DFT results

| Compound | Space group | Case | Method | Remark | Result |
|---|---|---|---|---|---|
| La$_{2}$Pd$_{6}$In | P$\bar{3}$m1, no. 164 | (10$\bar{1}$1) facet, 15.5 Å slab | r2SCAN | - | mean distance to the nearest neighbour 2.721 Å; distance between the film's outermost nuclei 14.53 Å; shortest distance between two atoms 2.616 Å |
| ordered Cs$_{0.5}$Na$_{0.5}$C | Pbcm, no. 57 | N$_{C}$ (5-fold site), 1/16 substitution | mBEEF | - | net spin moment of the cell 0.995 μB; largest spin moment on one atom 0.115 μB |
| VWFe2 | P4/mmm | (110) surface, 3.9 Å film | PBEsol+SOC | doubtful | magnetic moment 0.23 μB per atom |
| Mo$_{5}$Ag | P2/m, no. 10 | - | r2SCAN+SOC | doubtful: it includes the strain energy of another functional's geometry | formation energy 0.25 eV per atom |
| LaYPd2In4 | Amm2 | (010) surface, 11.4 Å film | HSE06 | - | calculated band gap 0.00 eV |
| CaNiAl | - | (010) film, about 8 Å thick (on the ordered crystal's own axes) | HSE06 | - | work function 2.96 eV |
| O3-type NaTiS$_{2}$ | - | H$_{i}$ (q = 0), supercell size: 28 atoms | rev-vdW-DF2 | - | density of states within about 0.4 eV of the Fermi level 0.541 states/eV per atom |
| Mn | P63/mmc | Ni substituting for Mn (site 1 of 2), 16.7% Ni | HSE06 | doubtful: the average over energy may be far from the value at the Fermi level itself, and can even change the other way | density of states within about 0.4 eV of the Fermi level 0.764 states/eV per atom |